Pb3(BO3)2 (space group No. 12)
functional: HSE06
calculated energy band gap: 3.72 eV

ZrS (space group No. 129)
functional: r2SCAN
calculated energy band gap: 0.00 eV
measured: ZrS (NaCl type, Fm-3m): band gap 0 eV (a metal, no gap)